HSE06 predicts that hexagonal RbZnP (space group P63/mmc) (on the lattice of KZnP) has a calculated VBM–CBM gap of 1.68 eV.
SOGGA gives cubic Ir2ZnGe (space group Fm-3m) (remark: without LO-TO splitting) a highest Γ-point phonon frequency of 223 cm-1.
HSEsol+SOC predicts that tetragonal Au3In (space group I4/mmm) has a calculated VBM–CBM gap of 0.00 eV.
PET-MAD-S 1.6 (machine-learned potential) gives BaSrZn2SiGa (space group P3m1) a formation energy of -0.45 eV per atom.
HSE06+BSE gives tetragonal magnesium germanium nitride (space group I-42d) (-3.6% biaxial strain in the (110) plane, other dimensions held) a refractive index n at 589 nm with electron-hole interaction of 2.271.
HSE06 gives Pd3In2 (space group I4/mmm) a formation energy of -0.70 eV per atom.
r2SCAN predicts that trigonal Cs2LiGaCl6 (space group P-3m1) has an orientationally averaged effective hole mass (harmonic average) of 2.137 m0.
HISS gives Ca2Co3Au (space group R-3m) a magnetic moment per atom of 0.82 μB per atom.